Simulation summary

| Formula | Symmetry | Case | Theory | Remark | Result |
|---|---|---|---|---|---|
| dissociation of SnCl3(O2CH)⁻ into SnCl2(O2CH) and Cl⁻ in the gas phase | - | - | ωB97M-V//ωB97X-D3(BJ) | not checked against measurements | energy change on dissociation at 0 K 2.31 eV |
| Ca2Pt2In | C2/c | r2SCAN structure, axes b < c < a | GGA-PBEsol | - | average Fermi velocity 4.95 ×10⁵ m/s |
| rutile tin dioxide | P42/mnm, tetragonal | N-H pair (N_O–H_i), charge state 0 | r²SCAN | - | O Bader charge averaged over 2 atoms located 3.5 Å from the center of the defect -1.29 e |
| orthorhombic Pca2_1 ZrO2:Al (6.25% of cation sites) with compensating vacancies on 1.56% and additional uncompensated vacancies on 1.56% of the O sites | - | stress-free, Zr30Al2O62 SQS supercell, one configuration | r2SCAN+rVV10 | - | average Born effective charge of Al 3.38 e; average Born effective charge of Zr 5.26 e; average Born effective charge of O -2.65 e |
| a-In–Ga–Zn–O with cation ratio In:Ga:Zn = 3:1:2 | - | O atom (bonded to 1 In and 3 Ga at 1.95 to 2.26 Å), no defects, quench #2 | HSE06 on r2SCAN geometries | such values missed their lab check; a learned potential made the glass | ¹⁷O quadrupolar coupling constant C_Q 1.77 MHz |
| Si(100)-(2×1) with the dangling bond of every dimer atom saturated by one Cl | - | F atom (in F4Hf; bonded to Hf, and to Si of the surface) of reacted HfF4 (turned into ClF4Hf (with Cl from the slab, on Si)), adsorbate coverage of 0.85 per nm² | r2SCAN ΔSCF on r2SCAN+rVV10 geometries | its lab check passed, but had no case like this; other products may be lower | F 1s binding energy (referenced to the vacuum level of the adsorbate-free surface, calibrated to one measured line) 691.97 eV |
| wurtzite zinc oxide | P63mc, hexagonal | Na interstitial defect (Na_i) | r2SCAN with HSE06 band edges | a lower state may be missing | maximum stable charge state 1 e; lowest stable charge state 0.00 e |
| bare TiN(100) | - | MoO2Cl2 adsorbed on a full inhibitor layer of hexafluoroacetylacetone (enol) (bound by Hhfac → C5HO2F6* + ½ H2; 2.8 per nm²), 1.78 nm² cell, gas at 10 Pa | transition-state theory on optB88-vdW//r2SCAN+rVV10 | not checked against measurements; its electronic state is in doubt; with estimated vibrations | log10 of the equilibrium site occupancy (fraction of sites) by the intact molecule at 400 °C, neglecting reactions -10.0 |
| β-Si3N4(0001) with 6.0 NH2 and 6.0 NH per nm² | - | band of the antisymmetric Si-N stretch of NH bonded to two Si (one mode per cell) at the reacting site after the step N-H* + SiMe3Cl → N-SiMe3* + HCl, 1.5 nm² cell | r2SCAN+rVV10 | not checked against measurements; the product may have lower forms | surface-normal component of the infrared intensity per cell 120 km/mol |
| V_O + NH complex near the a-Al2O3/a-InGaZnO4 interface | - | 6.4 angstroms inside the InGaZnO4 (amorphous) from interface 1 | HSE | one site in one model; a metastable level; the glass itself may hold the carrier; the passivant doesn't stay bonded at the defect; includes a wider rearrangement of the stack; this method missed its lab check | (+4/+3) charge transition level above the a-InGaZnO4 VBM 2.29 eV; (+3/+2) charge transition level above the a-InGaZnO4 VBM 2.35 eV |
| gas-phase dissociation CF3CHFCHF2⁻ (much stretched) → CF3CHF⁻ + CHF2 | - | parent molecule: 1,1,1,2,3,3-hexafluoropropane | ωB97M-V//ωB97X-D3(BJ) | not checked against measurements | energy change on dissociation at 0 K 2.46 eV |
| the reaction CoI2* → CoI* + I* on Co(0001) | - | - | harmonic transition-state theory on optB88-vdW//rev-vdW-DF2 | the same calculation in rev-vdW-DF2 missed its lab check on barriers; no saddle was found on the path | log₁₀ of the forward rate constant kf (s⁻¹) at 200 °C 11.4; log₁₀ of the forward rate constant kf (s⁻¹) at 300 °C 11.8; log₁₀ of the forward rate constant kf (s⁻¹) at 400 °C 12.1; log10 of the reverse rate constant in s⁻¹ at 300 °C, per site at unit coverages 12.1 |
| N_O defect in a-In-Ga-Zn-O with a cation ratio of In:Ga:Zn = 1:4:1 | - | site: O, original bonds: O–Ga 1.83 Å, O–Ga 1.87 Å, O–Ga 1.97 Å | r²SCAN | a learned potential made the glass; not checked against measurements, and a related check on crystals missed; one site in one model | energy of the oxygen vacancy filling reaction with half a molecule of N2 (defect charge 0 unfilled and -1 filled, Fermi level at the conduction band minimum, negative if favoured) -0.62 eV; energy of the oxygen vacancy filling reaction with half a molecule of N2 (defect charge +2 unfilled and -1 filled, Fermi level at the conduction band minimum, negative if favoured) -0.89 eV |
| hydroxylated α-cristobalite SiO2(101) (single silanols, 4.9 OH/nm²) | - | band of the antisymmetric deformation of CH3 bonded to N (the higher in wavenumber of 2 such; 3 modes per cell) at the reacting site after the step O-Hf(C5H5)(NMe2)2* → O-HfH(C5H5)(NMe2)* + MeN=CH2 (earlier: HfCp(NMe2)3 binds at O-H and loses NMe2 as HNMe2), cell area 1.6 nm² | rev-vdW-DF2 | not checked against measurements; the product may have lower forms | surface-normal component of the infrared intensity per cell 8.1 km/mol |
| Al(Me-amd) adsorbed on Ni(111) | - | Me-amd: N,N'-dimethylacetamidinate | r2SCAN+rVV10//rev-vdW-DF2 | the same calculation in rev-vdW-DF2 missed its lab check | formation energy referenced to solid Al and gas-phase CH4, NH3 and H2 2.37 eV |
| van der Waals stack of 7 WS2 sheets in the order AbA, BcB, CaC, AbA, BcB, CaC, AbA | - | site letters run upward through the stack, cations lowercase and anions uppercase | optB86b-vdW | not checked against measurements | valence band edge Ev relative to the vacuum above the top surface -5.418 eV; energy of the conduction band bottom with the top-side vacuum level set to zero -4.465 eV |
| orthorhombic Nb1 P1 V1 | Pnma, orthorhombic | structure optimized with r2SCAN, axes chosen so that c > a > b | PBEsol + Boltzmann transport with a constant mean free path | not checked against measurements | transverse ordinary magnetoresistance Δρ/ρ0 (three-axis mean, B × mean free path = 100 T·nm) 2.9 %; transverse ordinary magnetoresistance Δρ/ρ0 (three-axis mean, B × mean free path = 1000 T·nm) 61 %; longitudinal orbital magnetoresistance Δρ/ρ at Bℓ = 100 T nm, averaged over three axes 1.4 %; longitudinal orbital magnetoresistance Δρ/ρ at Bℓ = 1000 T nm, averaged over three axes 26 % |
| clean Si(001)-(2×1) surface | - | reaction GeH4(g) → GeH3* + H* (dissociative adsorption; GeH3 goes to the Ge atom and H to the Si atom) at neighbouring atoms of two dimers in one row (bare Si and bare Ge), 2.36 nm² surface cell | RPBE//r2SCAN+rVV10 | not checked against measurements | E_ads before reaction (negative = bound) 0.13 eV |
| gas-phase reaction AsCl2(NEt2) → AsCl2 + NEt2 | - | - | a collision-limit estimate on ωB97M(2)//PBE0-D3(BJ) | not checked against measurements | upper-bound log10 k(p→∞) at 200 °C, with k in s⁻¹ -8.7; upper-bound log10 k(p→∞) at 300 °C, with k in s⁻¹ -3.8; upper-bound log10 k(p→∞) at 400 °C, with k in s⁻¹ -0.3 |
| precursor complex for gas-phase formation of MoO(OH)2I2 by addition of MoO2I2 and H2O | - | singlet spin state | PBE0-D3(BJ)//ωB97X-D3(BJ) | not checked against measurements | ΔH_298 with respect to the isolated reactants -27.9 kJ mol⁻¹ |
| the aqueous conversion of [Sr(NH2OH)(H2O)7]²⁺ (dodecahedral, singlet, ligand bound by 1 amine N, protonated at O on N) to [Sr(NH2OH)(H2O)6]²⁺ (capped octahedral, singlet, ligand bound by 1 amine N, protonated at O on N) | - | balanced by liquid water; ligand, in any protonation state: hydroxylamine | r2SCAN-D4/SMD//B3LYP-D4 with no outer waters | not checked against measurements | standard-state Gibbs free energy change (25 °C) 19.0 kJ mol⁻¹ |
| polar o-HfO2 with 3.12% of the cations replaced by Ca and 1.56% of the O sites left vacant as compensation | - | (111)-oriented film at -2% epitaxial strain, biaxial, one Hf31CaO63 special quasirandom structure, uniform switching in which polar layers become spacers and vice versa | r²SCAN | the same calculation in r2SCAN+rVV10 missed its lab check; real films switch at far lower fields | intrinsic coercive field from the maximum slope of the switching path, forward 12.4 MV/cm; Ec (intrinsic, max. path slope, backward) 8.6 MV/cm |
| 2H-WSe2 (P63/mmc) with V on 3.12% of the W sites (5.0×10²⁰ cm⁻³) | - | bulk layered crystal, periodic array of neutral dopants, at the undoped r2SCAN+rVV10 lattice, no spin-orbit coupling | r2SCAN on r2SCAN+rVV10 geometries | the same calculation in HSE06 missed its lab check | optical m* (undoped host, RBA, same hole density p) 0.885 mₑ; unscreened plasma energy Ep for an equal density of holes in the frozen band structure of the undoped crystal 0.886 eV |
| an O vacancy holding one H in amorphous InGaZnO4 of low density (5.53 g/cm³) | - | - | HISS | a learned potential made the glass; not checked against measurements | site-to-site standard deviation of the lowest H hopping barrier, metal-to-metal hops, q = +1 0.93 eV; inter-site standard deviation of the lowest single-step barrier, metal-bound H to hydroxyl, charge +1 0.28 eV |
| (La, N) co-substituted perovskite SrTiO3 (1 La on Sr sites and 1 N on O sites per 4 formula units) | - | relaxed to zero stress, lowest-energy configuration sampled, SG P1 | GGA-PBEsol | not checked against measurements | lowest Γ-point optical phonon frequency (20-atom cell, no LO-TO splitting) 65 cm⁻¹; highest optic-mode wavenumber at the Brillouin-zone centre (cell of 20 atoms, LO–TO splitting omitted) 846 cm⁻¹ |
| Ir-on-Ir(111) thermal ALD with a CpIr(ethylene)2 half-cycle followed by the H2O half-cycle | - | doses: 10 Pa for 2 s then 100 Pa for 10 s, with 5 s purges | a mean-field microkinetic model on r2SCAN+rVV10//rev-vdW-DF2 (worse than guessing on published processes) | this model missed its lab check; the model has no sink for the precursor's carbon, so any that stays limits growth; no growth of Ir, with solid C favoured; that may be false, as this functional puts deposition too far uphill | net Ir deposition per ALD cycle at 100 °C 0.00 atoms/nm²; net Ir deposition per ALD cycle at 200 °C 0.00 atoms/nm²; net Ir deposition per ALD cycle at 300 °C 0.00 atoms/nm²; net Ir deposition per ALD cycle at 400 °C 0.00 atoms/nm² |
| neutral Be atom interacting with a neutral Y atom in vacuum | - | lowest-energy electronic solution found, head-on encounter, energy as ECM | scalar-relativistic ωB97M-V | not checked against measurements | internuclear separation at closest approach for E = 1 eV 2.045 angstrom; internuclear separation at closest approach for E = 3 eV 1.760 angstrom; internuclear separation at closest approach for E = 10 eV 1.346 angstrom; internuclear separation at closest approach for E = 30 eV 1.062 angstrom; internuclear separation at closest approach for E = 100 eV 0.781 angstrom; internuclear separation at closest approach for E = 300 eV 0.543 angstrom |
| wurtzite AlN carrying Si on the cation sublattice at 8.33% site occupancy and C on the anion sublattice at 8.33% site occupancy | - | stress-free, Al44Si4C4N44 SQS supercell, one configuration | r²SCAN | the same calculation in r2SCAN+rVV10 missed its lab check | high-frequency relative permittivity ε∞ perpendicular to c 4.37; high-frequency dielectric constant parallel to the c axis 4.57 |
| O vacancy (V_O) in an MIM stack of amorphous HfO2 with W(110) electrodes | - | in amorphous HfO2, 9.6 Å from the outermost electrode layer at interface 1, site with 2 Hf nearest neighbours, areal density 8.8×10¹³ cm⁻² | r²SCAN | one site in one model; only metastable here; not checked against measurements | defect formation energy, EF set by the metal electrode, μ from the total energy of the O2 molecule 6.61 eV; energy to transfer this site's O into an inner interstitial site of the electrode (negative if energetically favourable) 6.79 eV; E(O moved to nearer interface) − E(O at this site) 2.11 eV |
| SiO2 on polar-face GaN | - | N atom (bonded to 4 Ga at 1.94 to 2.05 Å; 2.0 Å from the defect's centre; 1.2 Å into the GaN from the interface at the Ga face (0001) of GaN) at a Ga dangling bond (backed by three N) (charge 0; spin moment 1 μB; 0.6 Å into the GaN from the interface at the Ga face (0001) of GaN) in a stack | HSE06 ΔSCF | atoms' shifts narrowly missed their lab check; one small model of the interface; the mean of any spin-split line | N 1s chemical shift relative to the same atom in the absence of the defect -0.07 eV |
| intermediate in the aqueous cleavage of the Si-O bond of Si(OH)2F-OSiH3 (a cluster model of SiO2) by F⁻ with NH4⁺ | - | 3 further explicit waters, etchant at 1 mol/L, its parts already together, associative path; at this point: adduct | B3LYP-D4/C-PCM | - | Si(central)–O(leaving) bond length 1.664 angstrom |
| the reaction SiF3N(CH3)2* → N(CH3)2* + SiF3* on Ni/Si-terminated NiSi(111) | - | - | r2SCAN+rVV10//rev-vdW-DF2 | the same calculation in rev-vdW-DF2 missed its lab check | ETS − EIS, with the adsorbed reactant as initial state 0.22 eV; ETS − E(gas-phase reactant) -0.66 eV |